First-principles data

At the DFT (r2SCAN) level, Y₄HfN₅ (space group I4, no. 79) shows a reflectance at 450 nm of 23 %, a reflectance at 550 nm of 13 %, a reflectance at 633 nm of 5 % and a reflectance at 650 nm of 4 %.
According to hybrid DFT (HSE06), Li4MgPoO6 (space group C2) has a calculated energy band gap of 3.46 eV.
According to r2SCAN+rVV10, C20H22F4I2N4O2 (space group P-1) has a splitting of the top two valence bands of 0.06 eV.
At the DFT (r2SCAN) level, MgZr₅In₃ (space group P6₃/mcm, no. 193) shows a plasma energy of 3.21 eV, a √⟨v_F²⟩ of 3.50 ×10⁵ m/s, a resistivity–mean free path product (ρλ) of 17.4 ×10⁻¹⁶ Ω m², a smallest principal plasma frequency of 1.98 eV, a ħω_p (max) of 4.81 eV and a ρ0λ along the best axis of 7.93 ×10⁻¹⁶ Ω m².
According to r2SCAN+rVV10, ZnIn₂Se₃S (space group P1, no. 1) has a K/G of 1.93, a speed of sound (longitudinal) of 3.59 km/s, a transverse speed of sound of 1.99 km/s, an average acoustic velocity of 2.21 km/s, a Debye temperature of 223 K and a minimum lattice thermal conductivity κ_min of 0.48 W m-1 K-1.
According to r2SCAN shifted to the HSE06 gap, (H₃O)₂KAlF₆ (space group Pa3̄, no. 205) has a long-wavelength refractive index of 1.37, an ε∞ of 1.88, a refractive index n (λ = 589 nm) of 1.38, a reciprocal dispersive power of 130, a photon energy at which the direct absorption coefficient reaches 1 μm⁻¹ of 9.73 eV and a calculated E_onset − Eg of 0.38 eV.
According to DFT (r2SCAN), Zr₃Zn₂Ga (space group Cmmm, no. 65) has an unscreened Drude plasma energy of 3.40 eV, a minimum unscreened ħω_p over polarizations of 2.99 eV, a lowest bulk plasmon energy of 15.51 eV, a solar energy absorption of an opaque layer of 44 %, a luminous transmittance of a 10 nm thick film of 26 % and a width of the hyperbolic frequency range of 0.00 eV.
According to DFT (r2SCAN), Fe₅Pd₆Pt (space group Immm, no. 71) (remark: metallic, and in good metals electrons carry most of the heat) has a K/G of 2.69, a speed of sound (longitudinal) of 5.01 km/s, a transverse speed of sound of 2.50 km/s, an average acoustic velocity of 2.80 km/s, a Debye temperature of 346 K and a minimum lattice thermal conductivity κ_min of 0.96 W m-1 K-1.